Computed values

Formula, Symmetry, Case, Method, Remark, Result
B₅P₃AsSb, #160, +1.8% shear deformation between [11̄00] and [0001], r2SCAN meta-GGA, -, strain energy 1.679 meV atom⁻¹; shear stress τ 2.235 GPa
Ga₅InAs₃Sb₃, #156, under biaxial strain of +2.4% in the (0001) plane, GGA-PBEsol, -, strain energy 11.11 meV atom⁻¹; mean in-plane normal stress in the tension-positive convention 2.667 GPa
Al₂In₂PAs₃, #115, "(110) biaxial strain, ε_∥ = +2%, ε_⊥ = 0", PBEsol+D4, -, strain energy 8.942 meV atom⁻¹; mean in-plane normal stress in the tension-positive convention 2.826 GPa
Ga₄TeS₃, #156, under biaxial strain of -2.25% in the (0001) plane, r²SCAN+D3(BJ), -, strain energy 10.34 meV atom⁻¹; mean in-plane normal stress in the tension-positive convention -3.242 GPa
Rb₂SCl₆, #225, "+1% strain along [111], no Poisson relaxation", GGA-PBEsol, -, strain energy 0.107 meV atom⁻¹; applied uniaxial stress (σ > 0 for tension) 0.261 GPa
Mg2SiO4, Fd-3m, "+3% uniaxial strain along [111], other dimensions held", PBEsol+D3(BJ), -, strain energy 9.033 meV atom⁻¹; applied uniaxial stress (σ > 0 for tension) 10.16 GPa
mercury telluride (HgTe), #216, "+3% strain along [111], no Poisson relaxation", optPBE-vdW, -, strain energy 5.524 meV atom⁻¹; applied uniaxial stress (σ > 0 for tension) 1.569 GPa
magnesium indium aluminum oxide (MgInAlO₄), #160, uniaxially strained by +1% along [0001], r2SCAN meta-GGA, -, strain energy 0.660 meV atom⁻¹; applied uniaxial stress (σ > 0 for tension) 2.111 GPa
β-cristobalite SiO₂, #122, +1.2% shear deformation between [110] and [001], GGA-PBEsol, -, strain energy 0.146 meV atom⁻¹; shear stress τ 0.263 GPa
intermetallic TaRh₂, #63, under biaxial strain of -1.2% in the (010) plane, SevenNet-l3i5 (machine-learned potential), -, strain energy 3.607 meV atom⁻¹; mean in-plane normal stress in the tension-positive convention -3.215 GPa
indium gallium aluminum arsenide (InGaAlAs₃), #156, "+3% strain along [0001], no Poisson relaxation", GFN1-xTB (tight binding), -, strain energy 6.563 meV atom⁻¹; applied uniaxial stress (σ > 0 for tension) 2.933 GPa
AuBiS2, R-3m, +0.75% biaxial strain in the (0001) plane, GGA-PBEsol, -, strain energy 0.435 meV atom⁻¹; mean in-plane normal stress in the tension-positive convention 0.328 GPa
Pb2SnSe2Te, P-3m1, +1.5% biaxial strain in the (10-10) plane, GGA-PBEsol, -, strain energy 3.242 meV atom⁻¹; mean in-plane normal stress in the tension-positive convention 1.167 GPa
magnesium zinc oxide (MgZnO₂), #160, under biaxial strain of -0.5% in the (0001) plane, r2SCAN meta-GGA, -, strain energy 0.553 meV atom⁻¹; mean in-plane normal stress in the tension-positive convention -1.375 GPa
HgCuAgGeSe₄, #82, under biaxial strain of -1% in the (100) plane, DFT-LDA, -, strain energy 0.542 meV atom⁻¹; mean in-plane normal stress in the tension-positive convention -0.378 GPa
indium gallium selenide (InGaSe₂), #156, +1.5% shear deformation between [112̄0] and [0001], r²SCAN+rVV10, -, strain energy 0.182 meV atom⁻¹; shear stress τ 0.145 GPa
YHBrI, #186, uniaxially strained by -1% along [0001], r²SCAN+D3(BJ), -, strain energy 0.230 meV atom⁻¹; applied uniaxial stress (σ > 0 for tension) -0.312 GPa
BaB₂HfO₆, #148, uniaxially strained by -1% along [112̄0], GGA-PBEsol, -, strain energy 0.676 meV atom⁻¹; applied uniaxial stress (σ > 0 for tension) -1.657 GPa
Sn₂Si₃Ge₃, #6, "+2% strain along [001], no Poisson relaxation", GFN1-xTB (tight binding), -, strain energy 3.563 meV atom⁻¹; applied uniaxial stress (σ > 0 for tension) 2.238 GPa
Bi₂OS₂, #129, +2.25% shear deformation between [001] and [100], DFT-LDA, -, strain energy 0.606 meV atom⁻¹; shear stress τ 0.408 GPa
indium sulfide (InS), #58, under biaxial strain of -0.8% in the (001) plane, GGA-PBEsol, doubtful: it relaxed to a cell whose proportions differ from the given one's by over 8%, strain energy 1.040 meV atom⁻¹; mean in-plane normal stress in the tension-positive convention -0.792 GPa
CrB-type NbB, -, +1.5% shear deformation between [001] and [010], PET-OMAD-S (machine-learned potential), -, strain energy 1.255 meV atom⁻¹; shear stress τ 2.353 GPa
HfAuAl, F-43m, +0.5% biaxial strain in the (001) plane, PET-OMAD-S (machine-learned potential), -, strain energy 0.640 meV atom⁻¹; mean in-plane normal stress in the tension-positive convention 1.047 GPa
Ga2NP, R3m, -3% biaxial strain in the (0001) plane, HSE06 hybrid DFT, -, strain energy 21.29 meV atom⁻¹; mean in-plane normal stress in the tension-positive convention -7.890 GPa